rhombohedral SiGe₉ (R3m) was studied in LDA (remark: doubtful: the gap is so narrow that the bands may be inverted), where its electron band mass equals 0.02 m_0.
Within LDA, lonsdaleite (carbon) (at 8 GPa) is found to have an electron band mass of 0.37 m_0. Experiment gives C (diamond, Fd-3m) at ambient pressure an electron mass of 0.386 m_e (single crystal, conductivity, time-resolved cyclotron resonance).
Within LDA, rhombohedral SnPbY₂O₆ (R3̄) is found to have an electron band mass of 1.11 m_0.
Within r2SCAN+rVV10, trigonal Hf₂SSe₃ (P3m1) is found to have an electron band mass of 0.48 m_0.
Within optB86b-vdW, LaYAl2O6 (I-42m) (-4.5% uniaxial strain along [001]) is found to have an electron band mass of 0.66 m_0.
Within GGA-PBEsol, orthorhombic Ta₂LiKO₆ (Pmm2) is found to have an electron band mass of 0.47 m_0.
cubic K₃PBr₆ (Fm3̄m) was studied in GGA-PBE, where its electron band mass equals 0.51 m_0.
Within LDA, cubic FeZnBaH₆ (F4̄3m) (remark: doubtful) is found to have an electron band mass of 1.10 m_0.
Within LDA, trigonal Ga₃InSe₂S₂ (P3m1) is found to have an electron band mass of 0.12 m_0.
Within PBE+D3, orthorhombic GeSiO₄ (Cmmm) (under uniaxial strain of -0.8% in the [100] direction) is found to have an electron band mass of 0.32 m_0.
orthorhombic Zr₂TiHfO₈ (Immm) (lattice fixed to that of HfTiGe₂O₈) was studied in r²SCAN, where its electron band mass equals 0.96 m_0.
Within GGA-PBEsol, tetragonal magnesium titanate (P4mm) (remark: doubtful) is found to have an electron band mass of 0.94 m_0.